Calculated properties

Within DFT-PBE, rhombohedral ordered HgS₀.₅Se₀.₅ (R3̄m, rhombohedral) (remark: doubtful) is found to have a formation energy of 0.01 eV/atom.

Within vdW-DF-C09, a two-dimensional (2D) nanosheet of elemental phosphorus (P) (biaxially strained in plane by +1.6%) is found to have an E_vac − E_VBM of 5.06 eV.

trigonal GaScCu₂O₄ (P3̄m1, trigonal) was studied in GW (G0W0 from PBE), where its calculated Eg equals 2.23 eV.

Within DFT (r2SCAN), a two-dimensional (2D) nanosheet of TiHfSe₂Te₂ (biaxially strained in plane by -1%) (remark: doubtful) is found to have a work function of 5.02 eV.

Within DFT-PBEsol, monoclinic ScGaB₂N₄ (Cm, monoclinic) is found to have a lowest optical phonon frequency at Γ (imaginary shown as negative) of 135.3 cm⁻¹, an average ε∞ of 6.721 and a long-wavelength index of refraction (isotropic average) of 2.592.

Within DFT (LDA), CoPdGeSi (Pm) is found to have a density of states within about 0.2 eV of the Fermi energy of 0.295 states/eV per atom.

Within r²SCAN+D3(BJ), monoclinic AgKGeS₃ (P2₁, monoclinic) (remark: doubtful) is found to have a harmonic mean of the directional hole effective masses of 2.032 m0.

Within DFT (r2SCAN), tetragonal ordered Zr₀.₇₅Hf₀.₂₅O₂ (P4/mmm, tetragonal) (3 GPa) is found to have a harmonic mean of the directional hole effective masses of 0.718 m0.

Within SevenNet-l3i5 (machine-learned potential), tetragonal ordered SrIn₀.₈Al₀.₂ (P4/mmm, tetragonal) is found to have an incompressibility of 28 GPa.

tetragonal NiCoFe₂ (P4/mmm, tetragonal) was studied in DFT-PBE, where its unit cell dimension a equals 2.919 Å, its c equals 10.80 Å, its mass density equals 8.275 g/cm3 and its average distance from each atom to its closest neighbor equals 2.460 Å.

orthorhombic In₂W₂PSi (Amm2, orthorhombic) was studied in DFT (LDA), where its density of states within about 0.2 eV of the Fermi energy equals 0.463 states/eV per atom.

Al5P3As2 (I-4m2) was studied in DFT-PBEsol, where its volume equals 21.4 Å³ per atom.

C (Fd-3m) (-1% uniaxial strain along [001]) was studied in vdW-DF-cx, where its total energy per atom referenced to zero strain equals 1.791 meV per atom and its uniaxial normal stress (compression negative) equals -10.09 GPa.

Within PBEsol+D3(BJ), MgZnO2 (Pmc21) is found to have a calculated Eg of 2.08 eV. Measurements on Mg0.5Zn0.5O (alloy) find a band gap of 4.5 eV (film, metastable solid solution).

orthorhombic CoCu₃ (Pmm2, orthorhombic) was studied in DFT-PBEsol, where its mass density equals 9.321 g/cm3, its average distance from each atom to its closest neighbor equals 2.447 Å, its unit cell dimension a equals 2.447 Å, its lattice parameter b equals 4.136 Å, its c equals 4.394 Å and its avg. NN distance at the Cu site (12 neighbors) equals 2.506 Å.

Within DFT (r2SCAN), monoclinic Ga₂InSc₃N₆ (C2/m, monoclinic) (C2/m configuration, 40% heteroatomic pairs) is found to have a ΔE vs. C2 order of -9.877 meV per atom.

Within PET-OMat-S (machine-learned potential), monoclinic TlRbBr₄ (P2₁/c, monoclinic) is found to have a formation energy of -1.04 eV/atom.

Within MACE-MPA-0 (machine-learned potential), trigonal InSc₂N₃ (P3̄m1, trigonal) (applied [0001]–[11̄00] shear of +2.4%) is found to have a total energy per atom referenced to zero strain of 2.239 meV per atom and a shear stress σs of 2.492 GPa.

Within MACE-MPA-0 (machine-learned potential), tetragonal Al₂CoMn (P4/mmm, tetragonal) is found to have a volume of 12.2 Å³ per atom.

orthorhombic SnGeSi₄ (C222, orthorhombic) was studied in DFT (LDA) (remark: doubtful: it includes the strain energy of another functional's geometry), where its ΔE vs. Imm2 order equals -0.366 meV per atom.

Within DFT-PBE, rhombohedral NbAlCa₂S₆ (R3, rhombohedral) is found to have a calculated Eg of 1.25 eV.

RbZnScN2 (P-4m2) was studied in MACE-MPA-0 (machine-learned potential), where its isotropic shear modulus μ (Hill approximation) equals 20.84 GPa, its aggregate Young's modulus Y (VRH) equals 54.76 GPa, its elastic constant C11 equals 96.42 GPa, its elastic constant C12 equals 62.49 GPa, its elastic constant C13 equals 12.12 GPa and its elastic constant C33 equals 86.99 GPa.

Within PET-OMAD-S (machine-learned potential), ZrW2TiSi4 (Pmm2) is found to have a volume of 15.5 Å³ per atom.

monoclinic InAlNa₂Si₄O₁₂ (C2, monoclinic) (biaxial ε∥ = +2.4%, (001) plane) was studied in mBJ, where its harmonic mean of the directional hole effective masses equals 4.359 m0.

Within optB88-vdW, monoclinic PbSnSi₄Ge₆ (Pm, monoclinic) is found to have a volume of 25.5 Å³ per atom.

A two-dimensional (2D) nanosheet of NbWTe₄ was studied in rev-vdW-DF2, where its density of states within about 0.2 eV of the Fermi energy equals 0.703 states/eV per atom and its average in-plane Young's modulus of the sheet equals 68.84 N/m.

Within DFT-PBE, alpha-Si3N4 (P31c) (+1.2% uniaxial strain along [0001]) is found to have a harmonic mean of the directional hole effective masses of 1.473 m0, a total energy per atom referenced to zero strain of 1.761 meV per atom and a uniaxial normal stress (compression negative) of 4.524 GPa.

Within HSE06@PBE, trigonal ordered In₀.₆₂₅Ga₀.₃₇₅Se (P3m1, trigonal) (applied [0001]–[11̄00] shear of +1.2%) is found to have a calculated Eg^dir of 1.015 eV.

Within RPBE, rhombohedral ordered MgTe₀.₂₅Se₀.₇₅ (R3m, rhombohedral) is found to have a volume of 29.6 Å³ per atom.

monoclinic AlFeBi₂O₆ (C2/m, monoclinic) was studied in DFT-PBEsol, where its density of states within about 0.2 eV of the Fermi energy equals 0.292 states/eV per atom and its degree of spin polarisation around EF equals -60.40 %.

Within DFT-PBE, cubic BaTiO3 (Pm-3m) (-1.6% uniaxial strain along [110]) is found to have a mass density of 5.980 g/cm3, an average distance from each atom to its closest neighbor of 2.165 Å, a shortest O–neighbor distance in the first coordination shell of 2.000 Å, a maximum first-shell bond length around oxygen of 2.024 Å and a mean transverse normal strain of 0.388 %. Measurements on unstrained BaTiO3 (cubic, Pm-3m) find a density of 6.02 g/cm³.

VSn2 (P6422) was studied in DFT-PBEsol, where its net spin moment equals 0.14 μB/atom.